With GGA-PBEsol, we obtain for MgB₂GeO₆ (R-3, rhombohedral) (+4.5% (11-20) biaxial strain, out-of-plane dimension fixed) a calculated VBM–CBM gap of 3.86 eV.

Calculations on KC₂O₂ (C2/m, monoclinic) (same cell size and shape as RbC₂O₂) with r²SCAN (remark: doubtful: it relaxed to a cell whose proportions differ from the given one's by over 8%) yield a calculated VBM–CBM gap of 3.04 eV.

With WC, we obtain for YSc2InN4 (Cmmm) (+0.5% biaxial strain in the (001) plane) a calculated VBM–CBM gap of 0.73 eV.

Calculations on ScGa₂AlN₄ (P3m1, trigonal) (-4.5% (0001) biaxial strain, out-of-plane dimension fixed) with GGA-PBEsol yield a calculated VBM–CBM gap of 2.54 eV.